Calculated properties

HSE06 ΔSCF on r2SCAN+rVV10 geometries predicts that an O atom (bonded to C, and to Si of the surface) of intact adsorbed benzaldehyde on dehydrated a-SiO2 (strained, exposed Si sites, 1.4 free OH nm⁻²) (coverage 0.69 per nm²) (remark: its lab check passed, but had no case like this; one small patch, and a learned potential made the glass; the surface is metastable, as it has a lower form; at best metastable, as a reacted form is lower) has an O 1s binding energy (referenced to the vacuum level of the adsorbate-free surface, calibrated to one measured line) of 539.36 eV and a XPS chemical shift of O 1s from the substrate component of 1.20 eV.
r2SCAN+rVV10 gives the reaction [C4H9S]* + HfCp(NMe2)3 → NMe2* + [C4H9S]Hf(C5H5)(NMe2)2 (HfCp(NMe2)3 = (cyclopentadienyl)tris(dimethylamido)hafnium) at a full inhibitor layer of butanethiol (bound by BuSH + OH* → C4H9S* + H2O; 3.3 per nm²), less one molecule per cell, on amorphous HfO2 with 6.7 OH per nm² (1.19 nm² cell) (remark: not checked against measurements; from a constrained structure, not a true saddle; one patch of a glass that a learned potential made; the constraint may raise the top; the products lie above the transition state) an apparent activation energy relative to the separated reactants of 0.51 eV.
HSE06 on r2SCAN geometries predicts that hexagonal SiC (4H, P6₃mc) with 1.3×10²¹ Al atoms/cm³ occupying 2.78% of the Si positions (periodic array of neutral dopants, site beside 4 C (hexagonal), at the undoped r2SCAN lattice, site symmetry 3m, no spin-orbit coupling) (remark: not checked against measurements; another form is close in energy, and other methods may prefer it) has an rms hole–impurity matrix element times supercell volume at momentum transfer 0.79 Å⁻¹, 0.27 eV from the band edge of 78 eV Å³.
RPBE on r2SCAN geometries predicts that ruthenium hopping between interstitial positions in cubic tungsten (Pm-3n) (remark: not checked against measurements) has a solution energy at the highest saddle point, relative to bulk Ru of 7.07 eV.
PBE0-D3(BJ)/SMD//B3LYP-D4 predicts that the aqueous oxidation of the Si-C bond of Si(OH)3-CH3 (a cluster model of a low-k organosilicate) by H2O2 with F⁻ (3 further explicit waters, etchant at 1 mol/L, its parts already together, multistep oxidation) (remark: this method missed its lab check) has a reactant-complex free energy at 25 °C, referenced to the free reactants of 1.1 kJ mol⁻¹, a relative Gibbs energy of TS1 (Si-O bond forming and H transfer, 25 °C, separated reactants taken as zero) of 75.7 kJ mol⁻¹, a ΔGIM relative to the sum of the isolated reactants (adduct intermediate, T = 25 °C) of 65.2 kJ mol⁻¹, a Gibbs energy of the second transition state relative to the separated reactants (C-O forms, Si-C breaks, O-O breaks and H transfer, 25 °C) of 144.9 kJ/mol and a product-complex free energy at 25 °C, referenced to the free reactants of -323.7 kJ mol⁻¹.
a mean-field microkinetic model on RPBE//rev-vdW-DF2 (worse than guessing on published processes) gives thermal ALD of IrAl on Al/Ir-terminated IrAl(110) from Ir(EtCp)(cod), then Al(CH3)2Cl, then H2 (doses: 10 Pa for 2 s then 100 Pa for 10 s then 100 Pa for 10 s, with 5 s purges, cod: 1,5-cyclooctadiene) (remark: this model missed its lab check; the model has no sink for the precursor's carbon, so any that stays limits growth; saturation is unsure, as dense layers rebuild the surface; no growth of IrAl, with solid C favoured; that may be false, as this functional puts deposition too far uphill; not yet steady) a net Al loading per cycle at T = 300 °C of 0.028 atoms/nm² and a net Ir loading per cycle at T = 300 °C of 0.00 atoms/nm².
HSE06-D3(BJ)//r2SCAN+rVV10 predicts that the reaction Cl* + H* → HCl(g) (recombinative desorption) at the two atoms of one dimer (Si-Cl and Si-H) on otherwise clean 1 ML Si/Ge(001)-(2×1) (2.56 nm² cell) (remark: not checked against measurements) has a reaction energy with products at infinite separation of 2.85 eV, an energy change of reaction up to the adsorbed products of 2.69 eV and an E_des of the gaseous product of 0.17 eV.
r2SCAN predicts that wurtzite Ga0.75Sc0.25N alloyed with Gd at 4.17% of the cation sites (stress-free, one quasi-random Ga34Sc12Gd2N48 cell, single domain) (remark: the same calculation in r2SCAN+rVV10 missed its lab check) has a piezoelectric strain constant d33 of 10.1 pm/V, a piezoelectric strain constant d31 of -4.0 pm/V, a piezoelectric strain constant d15 of -3.5 pm/V and an effective d33,f of a film clamped by its substrate, along c of 6.35 pm/V.
RPBE//rev-vdW-DF2 gives Al(C2H5) on Al/Sc-terminated Al3Sc(111) at an initial Al adatom coverage of 13.8 × 10¹⁴ cm⁻² (1.16 nm² cell) (remark: the same calculation in rev-vdW-DF2 missed its lab check on clean surfaces) a formation energy E_f with respect to solid aluminum and gaseous CH4 and H2 of 1.52 eV and an E_ads − E_ads(clean surface), positive if weaker of 0.30 eV.
DD-PBE0 predicts that V_O defect in amorphous In-Ga-Zn oxide, In/Ga/Zn = 10/1/1 (177-atom sample no. 3, Fermi level at the conduction band minimum, against ½O2) (remark: a learned potential made the glass; not checked against measurements; corrected for the glass's own relaxation) has a formation plus migration energy for long-range diffusion, from the lowest-energy site, charge state +2 of 2.79 eV.
r2SCAN gives sulfur on the nitrogen site neighboring iron on the gallium site in wurtzite gallium nitride (charge +1, C3v symmetry, atom: the defect's S, with 3 Ga and 1 Fe as neighbours) a largest eigenvalue of the on-site force-constant matrix (all other atoms held fixed) of 15.9 eV/Å², a middle eigenvalue of the on-site force-constant matrix with all other atoms held fixed of 15.9 eV/Å² and a self-force constant along the softest principal axis with the rest of the lattice frozen of 15.8 eV/Å².
r2SCAN+rVV10 gives perovskite-type GdScO3 ((001) film at -3% biaxial strain, space group P21/m) (remark: not checked against measurements) a strain energy relative to the unstrained cell of 113.7 meV per formula unit and an average in-plane normal stress (positive in tension) of -9.9 GPa.
ωB97M-V//ωB97X-D3(BJ) gives the gas-phase dissociation Te(CF3)Cl⁺ → TeCl⁺ + CF3 (remark: not checked against measurements) a dissociation energy D_0 of 1.89 eV.
ωB97M-V//ωB97X-D3(BJ) predicts that the gas-phase dissociative ionization e⁻ + MoCl3(PMe3) → MoCl2(PMe3) + Cl⁺ + 2 e⁻ (remark: not checked against measurements; a ground state's spin is unsure) has a 0 K thermochemical limit for the reaction of 16.58 eV.
r2SCAN with HSE06 band edges + a polaron self-interaction correction gives strontium on the zirconium site in monoclinic zirconia (remark: a charge may not be stable; the host's gap may be too narrow; the carriers probably lie mostly on the host's atoms) a trap level Et − Ev (0/-) of 1.11 eV, a trap depth Ec − Et (0/-) of 4.09 eV, a trap level Et − Ev (-/2-) of 1.29 eV and a trap depth Ec − Et (-/2-) of 3.92 eV.
r2SCAN predicts that the Cu (fcc)/TaSi2 (C40) interface in the (111)/(0001) orientation (listed from the bottom up, matched at 13:4 surface cells, strained by up to 2.4%, each crystal's close-packed rows turned from the last one's by 14°) (remark: an idealized interface) has a σ_Bader(Cu, bottom) of -1.6 e/nm² and a net Bader charge per unit area on the top TaSi2 of 1.6 e/nm².
r2SCAN on HSE06 geometries gives an oxygen vacancy neighboring nitrogen on the oxygen site in corundum (alumina) (charge +2, spin 1/2, about C1 symmetry, nucleus: O with 4 Al at 1.87 to 1.96 Å, 2.57 Å from the atom with the most spin) (remark: in a test radical the isotropic part was over 25% off the all-electron value) an a_iso(¹⁷O) of -10.0 MHz and an electron–nuclear dipolar coupling constant T for ¹⁷O (A∥ = A_iso + 2T) of -6.12 MHz.
r2SCAN+rVV10 predicts that w-Al0.704Sc0.296N with a 180° domain wall on (10-10) (the zigzag inversion boundary IDB*, one random arrangement of 216 sites) has a ⟨d(Al)⟩ in the domain interior of 1.908 Å, a ⟨d(Sc)⟩ in the domain interior of 2.074 Å, a mean bond length of Al at the wall of 1.901 Å and a mean bond length of Sc at the wall of 2.098 Å.
B3LYP-D4/C-PCM predicts that the first intermediate in the aqueous cleavage of the Sn-O bond of Sn(OH)3-OZn(OH)(H2O)2 (a cluster model of an oxide of In, Ga, Zn or Sn, such as IGZO or ITO) by H3PO4 (3 further explicit waters, etchant at 1 mol/L, a path on which the metal first binds the new group; at this point: with the bond whole and a new group other than water on the metal) has a distance between the central Sn and the leaving O of 2.107 Å.
r2SCAN gives an In atom (neighbours O at 2.14, 2.18, 2.24, 2.27 and 2.36 Å; H at 1.80 Å; nearest metal Ga at 3.04 Å; 1.8 Å from the defect) at an O vacancy holding one H (charge -1; as H on metal; the missing O was bonded to 3 In; nearest metals In at 1.8 Å, In at 1.9 Å, In at 2.1 Å, Ga at 3.5 Å and In at 3.7 Å) in amorphous In-Ga-Zn oxide (In:Ga:Zn = 3:1:1) (remark: such values missed their lab check, which had only other elements; a learned potential made the glass; it may ionize in a larger cell; metals trap two of the electrons, and in HSE06 such forms are almost never as stable as charge +1) a ¹¹⁵In quadrupolar coupling constant C_Q of -287 MHz and a η (EFG) of 0.87.
PBE0-D3(BJ) gives gaseous GeH2(OMe2) a r(Ge-H) between the central atom and the ligand of 1.599 Å, a r(Ge-O) between the central atom and the ligand of 2.166 Å, an IAO partial charge of the central Ge atom of 0.07 e and a Bader charge of the central Ge atom of 0.80 e.
r2SCAN+rVV10//rev-vdW-DF2 gives CH3CHCHC(CH3)O(ads) on CoSi(100) with Co/Si termination (remark: the same calculation in rev-vdW-DF2 missed its lab check on binding energies; the slab's lower magnetic state isn't used) a ΔG_ads (harmonic approximation, 200 °C, 10 Pa) of -0.96 eV, a ΔG_ads (harmonic approximation, 300 °C, 10 Pa) of -0.66 eV and a ΔG_ads (harmonic approximation, 400 °C, 10 Pa) of -0.35 eV.
ωB97M-V//ωB97X-D3(BJ) predicts that the gas-phase dissociation SnF4(NMe3)⁻ → SnF4⁻ + NMe3 (remark: not checked against measurements) has a dissociation energy D_0 of 0.43 eV.
PBEsol on HSE06 geometries predicts that a gallium vacancy in beta-gallium oxide (C2/m) (charge -2, spin 1/2, on the Ga site with 4 O at a mean 1.84 Å, about Cs symmetry, nucleus: Ga with 4 O at 1.82 to 1.87 Å, 3.26 Å from the atom with the most spin, mean of 2 alike) (remark: the state is in doubt; the isotropic part lacks core polarization) has a ⁶⁹Ga isotropic hyperfine coupling of -4.96 MHz and a dipolar hyperfine coupling T(⁶⁹Ga) (A∥ = A_iso + 2T) of 0.39 MHz.
LDA predicts that AlN in the NaCl (B1) structure containing 4.17% magnesium and 4.17% zirconium on the metal sites (stress-free, one quasi-random Al44Mg2Zr2N48 cell) (remark: the same calculation in r2SCAN+rVV10 missed its lab check) has a relative energy (wurtzite phase = 0) of 167.0 meV per formula unit.
r2SCAN gives Si substituting for Mo at the coincidence interface of tetragonal MoSi2(110) with bcc Ta(110) (one antisite atom per 1.06 nm², matched at 3:7 surface cells, rotated by 24.7°, Ta strained by 1.4% and -3.1%) (remark: this method missed its lab check; an idealized interface, with no sites tried inside the Ta; the conductor would break within itself first) a ΔW_sep (Rice–Wang) per antisite atom, antisite left on the Ta fracture surface, <0 embrittling of -1.85 eV and a change in the work of separation per area (antisite atom on the Ta fracture surface) of -0.28 J/m².
HSE06 on r2SCAN geometries gives an In atom (bonded to 6 O; 3.76 Å from the defect) at interstitial H (charge -1; as H on metal; nearest metals In at 1.8 Å, In at 1.9 Å, Zn at 2.8 Å, Zn at 3.0 Å and Zn at 3.3 Å) in a-InGaZnO4 at a low density of 5.24 g/cm³ (remark: such values missed their lab check, which had only other elements; a learned potential made the glass; usually not the lowest form at this charge; includes a lasting rearrangement of the glass; the sign means little, as η is near 1) a ¹¹⁵In quadrupolar coupling constant C_Q of -127 MHz.
B2GP-PLYP-D3(BJ)//ωB97X-D3(BJ) gives the gas-phase ion-pair formation e⁻ + SnH2(NHMe2) → SnH(NHMe2)⁺ + H⁻ + e⁻ (remark: not checked against measurements) a 0 K thermochemical limit for the reaction of 8.01 eV.
ωB97X-D3(BJ) predicts that gaseous C(OH)2⁻ (doublet, in loosely held pieces, anion of: dihydroxocarbon) has a zero point energy (ZPE) of 0.586 eV, a lowest harmonic frequency of 63 1/cm and a highest vibrational frequency in the harmonic approximation of 4277 1/cm.
HISS predicts that a substitutional nitrogen impurity (N_O) in an amorphous oxide of In and Zn in the atomic ratio 2:1 (at an O site originally bonded to In at 2.13 Å, In at 2.17 Å, In at 2.18 Å, In at 2.24 Å, Fermi level at the conduction band minimum, against ½N2 and ½O2) (remark: a learned potential made the glass; not checked against measurements, and a related check on crystals missed; a single hole may be bound too weakly; one site in one model) has a formation energy of the defect in the 0 charge state of 4.92 eV.
PBEsol gives the Σ19 (532)[-111] symmetric tilt grain boundary in fcc Au (remark: the same calculation in r2SCAN missed its lab check) a grain-boundary energy, γGB of 0.497 J/m^2.
r2SCAN+rVV10 with PBEsol's Born charges and ε∞ gives a (111) superlattice of perovskite SrTiO3 and BaZrO3 (3 and 1 cation planes in turn, stress-free, space group R3, pseudocubic axes a ≤ b ≤ c, single domain at 0 K and fixed strain) (remark: this method missed its lab check; functionals disagree on how polar it is; the cell is polar, so this may be a frozen ferroelectric's response; omits the quantum motion that keeps real SrTiO3 non-polar) a secant permittivity along the layer normal between ±1 MV/cm of 190, a polarization induced by 1 MV/cm (normal to the layers, in the stiffer sense) of 12.11 μC/cm², an energy density stored at 1 MV/cm (normal to the layers, in the stiffer sense) of 5.25 J/cm³, a polarization induced by 1 MV/cm (normal to the layers, in the softer sense) of 21.33 μC/cm² and an energy density stored at 1 MV/cm (normal to the layers, in the softer sense) of 9.66 J/cm³.